Crystal  Symmetry  System  Theory  Remark  Result
interstitial F in a stack of amorphous ZrO2 between TiN(001) electrodes with 5.2 more O per nm²  -  2.4 Å from the electrode's outer plane at interface 1, 8.6×10¹³ per cm²  GGA-PBEsol  one site in one model; only metastable here  number of electrons transferred from the defect to the electrode (Bader) -0.39; net atomic charge of F from Bader analysis -0.71 e
polar orthorhombic (Pca21) HfO2 with Al on 6.25% of the cation sites and V on 6.25% of the cation sites  -  stress-free, one quasi-random Hf28Al2V2O64 cell, uniform polarization reversal with the polar and spacer layers swapping roles  r²SCAN+rVV10  -  mean anion displacement relative to the cations 0.391 Å; average effective charge carried by an anion during switching -1.93 e
Si3H8(ads) → SiH3SiH2(ads) + SiH3(ads) on the Si-terminated (110) surface of Mo3Si at a N(CH3)2 precoverage of 3.7 nm⁻²  -  surface cell area 1.35 nm²  harmonic transition-state theory on optB88-vdW//rev-vdW-DF2  the same calculation in rev-vdW-DF2 missed its lab check on clean surfaces' barriers; the layer rearranges into a higher form than its reference, and a lower one may exist; the search may have missed a lower arrangement of the layer  log10(reaction probability per collision from the gas) at 300 °C, site blocking by the layer ignored 0.0
diniobium nitride  P-31m, #162  Cl_i, Cl at its most stable position, relative to Cl2 gas  PBEsol on rescaled r²SCAN geometries  not checked against measurements; the lowest interstitial has a host atom off its site, which may take a high barrier to reach; in the undisturbed crystal it would dissolve less, bind to vacancies more strongly and perhaps move faster  energy of solution ΔE_sol (ZPE not included) 3.40 eV; solution energy including r2SCAN zero-point energy 3.45 eV
hydroxylated MgO(111), with 13.1 bridging OH per nm²  -  band of the rock of CH3 bonded to N (the highest in wavenumber of 3 such; 3 modes per cell) at the reacting site after the step O-H* + Hf(NMe2)4 → O-Hf(NMe2)3* + HNMe2, 0.9 nm² cell  rev-vdW-DF2  such values missed their lab check in r2SCAN+rVV10; the product may have lower forms  ω_harm (intensity-weighted mean) 1218 cm^-1
3C-SiC  F-43m  Zn on Si's site, net spin 1 μB at charge -1 and 0 μB at charge -2  HISS  such values missed their lab check  emission linewidth at 0 K for electron capture by the -1 charge state 0.42 eV; emission FWHM at 0 K for hole capture in charge state -2 0.36 eV
the reactant complex of the gas-phase protolysis SnCl4 + CH3C(O)OH → Sn(CH3C(O)O)Cl3 + HCl  -  singlet  ωB97M-V//ωB97X-D3(BJ)  not checked against measurements  enthalpy relative to the separated reactants at 298 K -38.7 kJ mol⁻¹
α-alumina  -  Ga_Al–Y_Al, lowest-energy configuration for each charge state  r²SCAN  not checked against measurements  algebraically smallest eigenvalue of Pij, the elastic dipole tensor, in the 0 charge state (positive if the crystal expands) 17.9 eV; second-largest principal component of the elastic dipole tensor for charge state 0 (positive if the defect expands the lattice) 30.3 eV; largest principal value of the elastic dipole tensor in charge state 0 (positive for lattice expansion) 30.3 eV
reaction intermediate of Pt(CH2CHCH2)2 + AlH3 → PtH(CH2CHCH2) + AlH2(CH2CHCH2) (ligand exchange, gas phase)  -  singlet spin state, old bonds retained alongside the new  PBE0-D3(BJ)//ωB97X-D3(BJ)  not checked against measurements  enthalpy relative to the separated reactants at 298 K -138.4 kJ mol⁻¹
bimolecular gas-phase exchange ReCl5 + Zn(C2H5)2 → Re(C2H5)Cl4 + Zn(C2H5)Cl  -  -  transition-state theory with Eckart tunneling on ωB97M-V//ωB97X-D3(BJ) (ωB97X-V for some structures)  not checked against measurements; overstated, as the saddle lies below the reactants; strong spin-orbit coupling is left out  log₁₀[k∞(100 °C)/(cm³ molec⁻¹ s⁻¹)] -13.3; log₁₀[k∞(200 °C)/(cm³ molec⁻¹ s⁻¹)] -13.7; log₁₀[k∞(300 °C)/(cm³ molec⁻¹ s⁻¹)] -14.0; log₁₀[k∞(400 °C)/(cm³ molec⁻¹ s⁻¹)] -14.2
elementary step CH3CH2OH* → CH3CH2O* + H* on Rh(111) precovered with 1.9 cyclopentadienyl groups per nm²  -  surface cell area 1.57 nm²  r²SCAN+rVV10//rev-vdW-DF2  not checked against measurements; the slab's lower magnetic state isn't used  ΔrE for separately adsorbed species -0.29 eV
amorphous In-Ga oxide (In:Ga = 1:1)  -  In atom (bonded to 5 O; 3.51 Å from the defect) at interstitial H (charge -1; as a hydroxyl; nearest metals Ga at 2.3 Å, Ga at 2.6 Å, In at 2.6 Å, In at 2.9 Å and Ga at 3.1 Å)  r²SCAN  such values missed their lab check, which had only other elements; a learned potential made the glass; metals trap two of the electrons, and in HSE06 such forms are almost never as stable as charge +1; includes a lasting rearrangement of the glass  ¹¹⁵In nuclear quadrupole coupling constant (C_Q) 268 MHz; asymmetry parameter of the nuclear quadrupole interaction 0.68
amorphous In-Ga-Zn-O (In:Ga:Zn = 1:2:1)  -  O atom (bonded to 1 In and 2 Ga; 3.77 Å from the defect) at interstitial H (charge -1; as a hydroxyl; nearest metals Ga at 2.3 Å, Ga at 2.4 Å, In at 2.5 Å, Ga at 2.6 Å and In at 2.9 Å)  HSE06 on r²SCAN geometries  such values missed their lab check; a learned potential made the glass; metals trap two of the electrons, and in HSE06 such forms are almost never as stable as charge +1; includes a lasting rearrangement of the glass  ¹⁷O QCC (C_Q) 5.35 MHz
(101) surface of α-cristobalite SiO2 with 4.9 Q³ silanols/nm²  -  band of the antisymmetric Si-O stretch of O bonded to two Si (one mode per cell) at the reacting site before the step O-SiMe3* + MgCp2 → O-Mg(C5H5)* + Si(C5H5)Me3 (earlier: SiMe3(NMe2) binds at O-H and loses NMe2 as HNMe2), cell area 1.6 nm²  r²SCAN+rVV10  -  avg. bond length (stretching bonds) 1.626 Å; longitudinal Cartesian force constant between the bonded atoms 25.6 eV/Å²
Ru(chd) adsorbed on Ru(10-15) precovered with 13.3 O per nm²  -  1.35 nm² cell, chd: 1,3-cyclohexadiene  rev-vdW-DF2  the layer rearranges into a higher form than its reference, and a lower one may exist; the search may have missed a lower arrangement of the layer  net adsorbate charge (Bader partitioning of the electron density) 1.24 e; change in surface work function after adsorption -1.31 eV; harmonic ν_max of the adsorbate 3096 cm^-1
gas-phase reaction SiHCl2OH + H2O → SiCl2(OH)2 + H2  -  -  ωB97M-V//ωB97X-D3(BJ)  this method missed its lab check on activation energies  ΔH‡(298 K) relative to separated reactants on the singlet surface 127.7 kJ mol⁻¹